formula & case & functional & remark & ¹⁷O C_Q [MHz] \\
\hline
amorphous In-Ga-Zn-O (In:Ga:Zn = 4:1:1) & O atom (bonded to 4 In; 2.77 Å from the defect) at interstitial H (charge -1; as a hydroxyl; nearest metals In at 2.5 Å, In at 2.7 Å, In at 2.8 Å, In at 3.2 Å and In at 3.3 Å) & LAK on r²SCAN geometries & such values missed their lab check; a learned potential made the glass; metals trap two of the electrons, and in HSE06 such forms are almost never as stable as charge +1; includes a lasting rearrangement of the glass & 2.83 \\